- chlorine substituting for oxygen in amorphous InGaZnO4, site-averaged: HSE06 (relaxed in HSE06) (remark: a learned potential made the glass; not checked against measurements; some of its traps are shallow in r2SCAN, and may ionise in a larger cell) transition level ε(+/−) measured down from the CBM -0.63 eV